Calculated properties

## CuAu3 in Pm-3m
LDA+SOC results
remark: doubtful
average DOS within approximately ±0.2 eV of the Fermi level: 0.276 states/eV per atom
Fermi-surface average of v_F: 8.457 10⁵ m/s